Calculated properties

polar orthorhombic hafnium oxide [Pca21, orthorhombic], Y–Zr complex (YHf–ZrHf), charge +1, spin 1, about C1 symmetry, nucleus: Hf with 7 O at 2.02 to 2.18 Å, 2.18 Å from the atom with the most spin by HSE06 hybrid DFT (remark: the electron may be partly the host's own; the isotropic part lacks core polarization) => principal ¹⁷⁷Hf hyperfine value (smallest in size) -13.9 MHz, principal ¹⁷⁷Hf hyperfine value (middle in size) -14.6 MHz, principal ¹⁷⁷Hf hyperfine value (largest in size) -15.3 MHz